Computed values

Crystal	System	Functional	Remark	Result
bare (101) surface of anatase TiO2	reaction HfCl3* → HfCl2* + Cl* (further dissociation; following HfCl4 → HfCl3* + Cl*; the grafted Hf is bonded to three O of the surface), 1.16 nm² simulation cell	ωB97M-V//r2SCAN+rVV10	not checked against measurements	reaction energy (ΔE_rxn) 0.10 eV; reaction energy for forming the product at the most favorable site found -0.09 eV
Langmuir–Hinshelwood step HI* + O* → OH* + I* on Si-terminated tetragonal WSi2(112)	-	RPBE//rev-vdW-DF2	not checked against measurements; the surface itself rearranges	energy of reaction with all species adsorbed separately -1.94 eV
clean Si(001) 2×1	reaction AsH2C(CH3)3(g) → AsHC(CH3)3* + H* (dissociative adsorption; AsHC(CH3)3 goes to the Si atom and H to the Ge atom) at neighbouring atoms of two dimers in one row (bare Si and bare Ge), 2.36 nm² simulation cell	RPBE//r2SCAN+rVV10	not checked against measurements; a state with two lone dangling bonds may have a lower, spin-polarized form	E_rxn (product vs. separated reactants) -0.76 eV
β-Si3N4(0001) with mixed OH/NH termination (6.0 and 6.0 groups per nm², respectively)	reaction O-H* + RuCpEt(CO)2 → O-Ru(C5H5)(CO)2* + C2H6 (RuCpEt(CO)2 = dicarbonyl(cyclopentadienyl)(ethyl)ruthenium), 1.50 nm² periodic slab model	rev-vdW-DF2//r2SCAN+rVV10	not checked against measurements; the slab has a lower form	energy of the adsorbed products relative to the separated reactants -0.97 eV; overall energy change of reaction from isolated reactants to isolated products -0.72 eV; energy of desorption of the volatile product 0.25 eV